Calculated properties

an isolated pair of neutral O and Ga atoms, lowest electronic state found, relative to the separate atoms by scalar-relativistic CCSD(T) (remark: not checked against measurements; less sure, as one determinant describes the pair poorly) → interaction potential at an internuclear distance of 0.3 Å 2040.9 eV
isolated neutral N–Tc diatomic system, lowest electronic state found, relative to the separated-atom limit by scalar-relativistic LDA (remark: not checked against measurements) → interaction potential at an internuclear distance of 0.15 Å 9885.2 eV, interaction potential at an internuclear distance of 0.2 Å 5817.4 eV, interaction potential at an internuclear distance of 0.25 Å 3672.1 eV, interaction potential at an internuclear distance of 0.3 Å 2402.8 eV, interaction potential at an internuclear distance of 0.35 Å 1628.5 eV, interaction potential at an internuclear distance of 0.4 Å 1142.5 eV
isolated neutral K–Zn diatomic system, lowest electronic state found, relative to the separated-atom limit by scalar-relativistic r2SCAN (remark: not checked against measurements) → interaction potential at an internuclear distance of 0.2 Å 10636.8 eV, interaction potential at an internuclear distance of 0.25 Å 6526.6 eV, interaction potential at an internuclear distance of 0.3 Å 4198.3 eV, interaction potential at an internuclear distance of 0.35 Å 2839.9 eV, interaction potential at an internuclear distance of 0.4 Å 2013.4 eV, interaction potential at an internuclear distance of 0.45 Å 1477.8 eV
isolated neutral As–Bi diatomic system, lowest electronic state found, relative to the separated-atom limit by scalar-relativistic r2SCAN (remark: not checked against measurements) → interaction potential at an internuclear distance of 0.35 Å 9426.4 eV, interaction potential at an internuclear distance of 0.4 Å 6519.2 eV, interaction potential at an internuclear distance of 0.45 Å 4607.9 eV, interaction potential at an internuclear distance of 0.5 Å 3287.7 eV, interaction potential at an internuclear distance of 0.6 Å 1764.5 eV, interaction potential at an internuclear distance of 0.7 Å 1023.9 eV
isolated neutral Ti–Hg diatomic system, lowest electronic state found, relative to the separated-atom limit by scalar-relativistic ωB97M-V (remark: not checked against measurements) → interaction potential at an internuclear distance of 2.2 Å 1.772 eV, interaction potential at an internuclear distance of 2.4 Å 0.840 eV, interaction potential at an internuclear distance of 2.6 Å 0.421 eV
isolated neutral He–Re diatomic system, lowest electronic state found, relative to the separated-atom limit by scalar-relativistic MP2 (remark: not checked against measurements) → interaction potential at an internuclear distance of 0.4 Å 480.6 eV, interaction potential at an internuclear distance of 0.45 Å 346.4 eV, interaction potential at an internuclear distance of 0.5 Å 253.6 eV
isolated neutral H–Br diatomic system, lowest electronic state found, relative to the separated-atom limit by scalar-relativistic Hartree-Fock (remark: not checked against measurements) → interaction potential at an internuclear distance of 0.6 Å 49.27 eV, interaction potential at an internuclear distance of 0.7 Å 27.72 eV, interaction potential at an internuclear distance of 0.8 Å 14.66 eV, interaction potential at an internuclear distance of 0.9 Å 6.807 eV, interaction potential at an internuclear distance of 1 Å 2.156 eV, interaction potential at an internuclear distance of 1.1 Å -0.513 eV
isolated neutral Cr–Zn diatomic system, lowest electronic state found, relative to the separated-atom limit by scalar-relativistic Hartree-Fock (remark: not checked against measurements) → interaction potential at an internuclear distance of 2 Å 2.426 eV, interaction potential at an internuclear distance of 2.2 Å 1.251 eV, interaction potential at an internuclear distance of 2.4 Å 0.642 eV
isolated neutral Sc–Re diatomic system, lowest electronic state found, relative to the separated-atom limit by scalar-relativistic ωB97M-V (remark: not checked against measurements; lacks spin-orbit coupling, which matters here) → interaction potential at an internuclear distance of 1.6 Å 4.576 eV, interaction potential at an internuclear distance of 1.8 Å 0.743 eV, interaction potential at an internuclear distance of 2 Å -0.711 eV
isolated neutral Na–Hf diatomic system, lowest electronic state found, relative to the separated-atom limit by scalar-relativistic CCSD(T) (remark: not checked against measurements) → interaction potential at an internuclear distance of 0.6 Å 624.4 eV, interaction potential at an internuclear distance of 0.7 Å 356.8 eV, interaction potential at an internuclear distance of 0.8 Å 216.3 eV
an isolated pair of neutral Hg atoms, lowest electronic state found, relative to the separate atoms by scalar-relativistic CCSD(T) (remark: not checked against measurements) → interaction potential at an internuclear distance of 2.4 Å 1.231 eV, interaction potential at an internuclear distance of 2.6 Å 0.533 eV, interaction potential at an internuclear distance of 2.8 Å 0.219 eV, interaction potential at an internuclear distance of 3 Å 0.074 eV
isolated neutral He–Cu diatomic system, lowest electronic state found, relative to the separated-atom limit by scalar-relativistic Hartree-Fock (remark: not checked against measurements) → interaction potential at an internuclear distance of 0.25 Å 772.4 eV, interaction potential at an internuclear distance of 0.3 Å 496.0 eV, interaction potential at an internuclear distance of 0.35 Å 331.6 eV, interaction potential at an internuclear distance of 0.4 Å 230.1 eV, interaction potential at an internuclear distance of 0.45 Å 165.2 eV, interaction potential at an internuclear distance of 0.5 Å 122.0 eV
an isolated pair of neutral P and Ga atoms, lowest electronic state found, relative to the separate atoms by scalar-relativistic Hartree-Fock (remark: not checked against measurements) → interaction potential at an internuclear distance of 0.5 Å 916.6 eV, interaction potential at an internuclear distance of 0.6 Å 522.2 eV, interaction potential at an internuclear distance of 0.7 Å 293.3 eV, interaction potential at an internuclear distance of 0.8 Å 172.0 eV, interaction potential at an internuclear distance of 0.9 Å 106.5 eV, interaction potential at an internuclear distance of 1 Å 68.95 eV
isolated neutral Zn–Ga diatomic system, lowest electronic state found, relative to the separated-atom limit by scalar-relativistic Hartree-Fock (remark: not checked against measurements) → interaction potential at an internuclear distance of 0.25 Å 9565.1 eV, interaction potential at an internuclear distance of 0.3 Å 6270.6 eV, interaction potential at an internuclear distance of 0.35 Å 4201.0 eV, interaction potential at an internuclear distance of 0.4 Å 2835.5 eV, interaction potential at an internuclear distance of 0.45 Å 1984.7 eV, interaction potential at an internuclear distance of 0.5 Å 1441.3 eV
an isolated pair of neutral Re and Pt atoms, lowest electronic state found, relative to the separate atoms by scalar-relativistic ωB97M-V (remark: not checked against measurements; lacks spin-orbit coupling, which matters here) → interaction potential at an internuclear distance of 1.1 Å 186.1 eV, interaction potential at an internuclear distance of 1.2 Å 114.0 eV, interaction potential at an internuclear distance of 1.3 Å 69.69 eV, interaction potential at an internuclear distance of 1.4 Å 42.04 eV, interaction potential at an internuclear distance of 1.5 Å 24.90 eV, interaction potential at an internuclear distance of 1.6 Å 14.32 eV
isolated neutral Tc–In diatomic system, lowest electronic state found, relative to the separated-atom limit by scalar-relativistic r2SCAN (remark: not checked against measurements; r2SCAN's free Tc atom has a configuration that isn't the lowest in CCSD(T)) → interaction potential at an internuclear distance of 1.1 Å 150.3 eV, interaction potential at an internuclear distance of 1.2 Å 99.49 eV, interaction potential at an internuclear distance of 1.3 Å 66.11 eV, interaction potential at an internuclear distance of 1.4 Å 44.11 eV, interaction potential at an internuclear distance of 1.5 Å 29.11 eV, interaction potential at an internuclear distance of 1.6 Å 18.91 eV